DFT results

Formula & Space group & Case & Theory & Result \\
\hline
Mo3Ru4Al & Cmmm & on the lattice of Ta3Ru4Al & DFT-PBEsol & density of states N(E) averaged over approximately E$_F$ ± 0.2 eV 1.032 states/eV per atom \\
Ga$_2$Ir$_2$MgY & P-3m1, no. 164 & under biaxial strain of +1% in the (0001) plane & SCAN+rVV10 & density of states N(E) averaged over approximately E$_F$ ± 0.2 eV 0.323 states/eV per atom; total energy per atom referenced to zero strain 3.292 meV per atom; mean in-plane stress σ$_∥$ (positive = tensile) 2.944 GPa \\